According to MACE-MPA-0 (machine-learned potential), NiCo₂Fe (P4/mmm, #123) has an E_form of -0.01 eV per atom. At the PET-OMat-S (machine-learned potential) level, Ni₃PdGeSi₃ (Pm, #6) shows an E_form of -0.42 eV per atom. At the PBE+U level, Al₄FeO₇ (Cmcm, #63) shows an E_form of -3.08 eV per atom. At the PBE+U level, V₂ScRb₃O₈ (P3̄m1, #164) shows an E_form of -2.69 eV per atom. According to SevenNet-l3i5 (machine-learned potential), Zn₃SnO₄ (P3m1, #156) has an E_form of -1.30 eV per atom. According to DFT (PBEsol), MoWTaAs₃ (P3m1, #156) has an E_form of -0.25 eV per atom. According to PET-OMat-S (machine-learned potential), CrW2CN2 (Amm2) has an E_form of -0.35 eV per atom. According to AM05, Co₆GeSi₅ (Pmm2, #25) (remark: doubtful: it includes the strain energy of another functional's geometry) has an E_form of -0.49 eV per atom. At the PET-OMat-S (machine-learned potential) level, AgCrTiS4 (P2/m) shows an E_form of -0.83 eV per atom. According to PBE+U, Pd₃Gd₂Ge₂ (Pmma, #51) has an E_form of -0.77 eV per atom. According to PET-OMAD-S (machine-learned potential), Al₅In₂P₇ (R3m, #160) has an E_form of -0.44 eV per atom. At the DFT (PBE) level, NbZr₂HfO₈ (I4̄, #82) (remark: doubtful: it includes the strain energy of another functional's geometry) shows an E_form of -3.15 eV per atom.